Calculated properties

At the PBEsol ΔSCF on HSE06 geometries level, a Ga atom (bonded to 3 N at 1.96 to 2.00 Å; 1.9 Å from the defect's centre; 1.6 Å into the GaN from the interface at the N face (000-1) of GaN) at an N vacancy (charge 0; spin moment 1 μB; 0.9 Å into the GaN from the interface at the N face (000-1) of GaN) in a stack of epitaxial Al0.25Ga0.75N constrained to the in-plane lattice of its GaN(0001) substrate (remark: atoms' shifts narrowly missed their lab check; one small model of the interface; the alloy is an ordered stand-in) shows an initial-state part of the Ga 2p shift (relative to the same atom without the defect) of 0.35 eV and a final-state (screening) part of the Ga 2p shift (relative to the same atom without the defect) of -0.59 eV.

At the r²SCAN+rVV10 level, BuSH adsorbed on hydroxylated anatase TiO2(001), with 4.7 terminal OH per nm² (molecularly adsorbed at 0.78 per nm²) (remark: the real surface's reconstruction is left out) shows a deformation energy of the surface of 0.08 eV, a deformation energy of the adsorbate of 0.03 eV, an interaction energy of the deformed adsorbate and surface of -0.90 eV and a nonlocal dispersion term of the adsorption energy of -0.35 eV.

According to DLPNO-CCSD(T)/CBS//B3LYP-D4 plus ωB97M-V/SMD solvation with no outer waters, the aqueous-phase ligand substitution step [TiO(H2O)5]²⁺ + H3PO4 ⇄ [TiO(H3PO4)(H2O)4]²⁺ + H2O (ligand, in any protonation state: phosphate) (remark: not checked against measurements, and ωB97M-V/SMD's mean absolute error on binding constants is 8.1 log units) has a log10 of the equilibrium constant at 25 °C of -0.7.

At the PBEsol ΔSCF on r²SCAN+rVV10 geometries level, a Cl atom (bonded to In of the surface) of reacted Cl2 (split into Cl (on In) and Cl (on P)) on bare InP(110) (coverage 0.68 per nm²) (remark: not checked against measurements; other products may be lower) shows a core-level Cl 2p3/2 binding-energy shift (relative to Cl bonded to Cl in gaseous Cl2) of -5.34 eV.

According to harmonic transition-state theory on optB88-vdW//rev-vdW-DF2, the surface reaction CH3N(a) → CH2N(a) + H(a) on the N termination of ε-TaN(10-11) (remark: the same calculation in rev-vdW-DF2 missed its lab check on barriers) has a log10 of the forward rate constant in s⁻¹ (200 °C) of 5.1, a log10 of the forward rate constant in s⁻¹ (300 °C) of 6.5, a log10 of the forward rate constant in s⁻¹ (400 °C) of 7.4 and a log10 of the backward rate constant in s⁻¹ (300 °C, per site at unit coverages) of 2.8.

At the r²SCAN ΔSCF on r²SCAN+rVV10 geometries level, a C atom (in a molecule with no bond to the surface; bonded to H and 2 N) of intact adsorbed imidazole on (101) surface of α-cristobalite SiO2 with a single-silanol density of 4.9 nm⁻² (surface coverage 0.61 nm⁻²) (remark: its lab check passed, but had no case like this) shows a core-level C 1s binding energy (from the vacuum level of the adsorbate-free surface, calibrated to one measured line) of 291.83 eV.

At the GGA-PBEsol level, the polar Pca2₁ phase of ZrO2 with 12.5 cat.% Tm and compensating vacancies on 3.12% of O sites (zero stress, single Zr28Tm4O62 SQS, single domain, axis 1 ∥ long axis, axis 3 ∥ P (fluorite reference)) (remark: not checked against measurements; functionals disagree widely) shows a piezoelectric constant e33 of -0.46 C/m².

At the LC-ωPBE-D3(BJ)/SMD//B3LYP-D4 level, aqueous Si-N bond scission in Si(OH)3-NHSiH3 (a cluster representing silicon nitride) by HF in the presence of H3O⁺ (reactants plus 3 explicit H2O, preformed etchant complex conc. 1 M, associative mechanism) (remark: this method missed its lab check) shows a Gibbs energy of the reactant complex relative to the separated reactants (25 °C) of 14.7 kJ/mol, a Gibbs energy of the first transition state relative to the separated reactants (Si-F forms and H transfer, 25 °C) of 32.5 kJ/mol, a Gibbs energy of the intermediate relative to the separated reactants (adduct, 25 °C) of -14.9 kJ/mol, a Gibbs energy of the second transition state relative to the separated reactants (Si-N breaks, 25 °C) of 2.4 kJ/mol and a Gibbs energy of the product complex relative to the separated reactants (25 °C) of -56.1 kJ/mol.

According to detailed balance with unit sticking on rev-vdW-DF2, ZnCl2 on the (0001) surface of ruthenium (remark: this method missed its lab check on binding energies; some starts fell apart, so it may be short-lived) has a log10 of the desorption rate constant in s⁻¹ (200 °C) of -5.0, a log10 of the desorption rate constant in s⁻¹ (300 °C) of -1.5 and a log10 of the desorption rate constant in s⁻¹ (400 °C) of 0.9.

According to HSE06 on r²SCAN+rVV10 geometries, ferroelectric orthorhombic (Pca2_1) ZrO2 with 4.69% uncompensated oxygen vacancies (per O site) (σ = 0, Zr32O61 cell, lowest unconstrained +P → −P path found for 32 f.u.) (remark: the saddle is unconfirmed) has a theoretical band gap (at the transition state) of 1.9 eV.

According to PBEsol + Kubo-Greenwood, randomly distributed Al vacancies in purple plague (Fm-3m) (c = 5.8/100 per lattice site, or 9% relative to Al sites only, static ions, directional average) (remark: not checked against measurements; spin-orbit coupling, which is left out, would probably raise it) has a residual resistivity of 37.9 μΩ cm and a residual resistivity per defect concentration of 6.5 μΩ cm per % of sites.

According to scalar-relativistic MP2, the Cr + Rb system (two neutral atoms in free space) (lowest potential curve found, separated-atom asymptote set to zero) (remark: not checked against measurements; less sure, as one determinant describes the pair poorly) has an interaction energy (1 Å apart) of 122.3 eV, an interaction energy (2.2 Å apart) of 1.522 eV, an interaction energy (2.4 Å apart) of 0.730 eV, an interaction energy (2.6 Å apart) of 0.239 eV and an interaction energy (2.8 Å apart) of -0.071 eV.

At the B2GP-PLYP-D3(BJ)//ωB97X-D3(BJ) level, the formation of Br⁻ and neutral AlBr2(py) by DEA to AlBr3(py) in the gas phase (py: pyridine) (remark: not checked against measurements) shows a thermochemical threshold energy at 0 K of 1.35 eV.

According to PBEsol ΔSCF on r²SCAN+rVV10 geometries, a C atom (bonded to 2 H and 2 C; one of 2 alike) of intact adsorbed trimethyl(pyrrolidino)silane on clean (100) surface of TiN (surface coverage 0.86 nm⁻²) (remark: not checked against measurements; the hole is probably overscreened in this small cell) has a core-level C 1s binding-energy shift (relative to C bonded to 2 H and 2 C in gaseous SiMe3(NC4H8), after adding the adsorbate-free surface's work function) of -1.18 eV.

At the rev-vdW-DF2 level, C_ad on CoAl(110) (mixed Al/Co termination) (1.5 C/nm², most stable site) shows a vibrational frequency of C in the fixed host (lowest of three modes) of 368 cm⁻¹, a vibrational frequency of C in the fixed host (middle of three modes) of 575 cm⁻¹ and a vibrational frequency of C in the fixed host (highest of three modes) of 893 cm⁻¹.

At the RPA@PBEsol//r²SCAN+rVV10 level, chlorine atom bound to the bare copper(100) surface (coverage of 0.99 nm⁻²) (remark: not checked against measurements) shows an adsorption energy (negative if bound) of -3.27 eV.